## nitrogen on the oxygen site with added hydrogen near the interface of a-SiO2 on a-InGaZnO4, at a depth of 1.1 Å in amorphous InGaZnO4 from interface 2
TASK results
remark: one site in one model; a metastable level in HSE06; the glass itself may hold the carrier; the passivant doesn't stay bonded at the defect; includes a wider rearrangement of the stack; an unsure charge correction; its depth differs with its charge; the same calculation in HSE06 missed its lab check
trap energy ET − EV for the +6/+5 transition, with respect to the a-InGaZnO4 valence band: 0.86 eV